Calculated properties

1. the reaction Si2H6* → SiH3SiH2* + H* on Mo(110) precovered with 3.6 Br per nm², 1.12 nm² cell: RPBE//rev-vdW-DF2 (remark: a reactant or product has no intact minimum; further bonds break past the saddle) energy of the transition state relative to the gas-phase reactant -2.51 eV
2. a (111) superlattice of perovskite SrTiO3 and SrZrO3, 1 and 1 cation planes in turn, stress-free: LDA (remark: not checked against measurements) energy relative to 0.5 perovskite SrTiO3 + 0.5 perovskite SrZrO3 70.1 meV per formula unit
3. non-crystalline SiO2 with 4.1 surface OH groups per square nanometer, tetrakis(tert-butoxo)hafnium adsorbed on a full inhibitor layer of butylphosphonic acid (bound by BuPO3H2 + OH* → PC4H10O3* + H2O; 3.4 per nm²), A = 1.45 nm², P = 10 Pa: transition-state theory on optB88-vdW//r²SCAN+rVV10 (remark: not checked against measurements; crowded by its periodic images; one patch of a glass that a learned potential made; the slab has a lower form; with estimated vibrations) log10 of the equilibrium fractional coverage by the intact molecule, ignoring reactions (250 °C) -4.0
4. a-Si3N4 with 4.3 NH2/nm² and 4.3 NH/nm², reaction [C5HF6O2]* + Mo(CO)6 → [C5HF6O2]Mo(CO)5* + CO at a full inhibitor layer of hexafluoroacetylacetone (enol) (bound by Hhfac + NH2* → C5HO2F6* + NH3; 1.7 per nm²), less one molecule per cell,, A = 1.16 nm² per cell: r²SCAN+rVV10 (remark: one patch of a glass that a learned potential made; the slab has a lower form) Bader charge of the reacting O atom at the transition state -1.19 e, Bader charge of the reacting Mo atom at the transition state 1.44 e, Bader charge of the reacting C atom at the transition state 1.17 e
5. FeI(H2O)5²⁺ (aq), octahedrally coordinated, sextet spin state: B3LYP-D4/C-PCM with 12 explicit outer waters mean bond length from Fe to I 2.672 Å, mean bond length from Fe to water 2.084 Å, number of hydrogen bonds donated to the outer waters 10, number of hydrogen bonds accepted from the outer waters 2
6. Σ33 (441)[1-10] symmetric tilt grain boundary in rock-salt MgO: r2SCAN (remark: from thin grains and few k-points, so it can be tenths of an eV off) calculated band gap 3.42 eV
7. monoclinic (P21/c) HfO2 with Y on 9.38% of the cation sites and P on 9.38% of the cation sites, stress-free, one quasi-random Hf26Y3P3O64 cell: HSE06 (remark: not checked against measurements) shortest edge of the pseudocubic cell 5.154 Å, middle edge of the pseudocubic cell 5.234 Å, longest edge of the pseudocubic cell 5.401 Å
8. gas-phase DEA reaction GaF2Br + e⁻ → GaFBr⁻ + F: B2GP-PLYP-D3(BJ)//ωB97X-D3(BJ) (remark: not checked against measurements) thermochemical threshold energy at 0 K 2.14 eV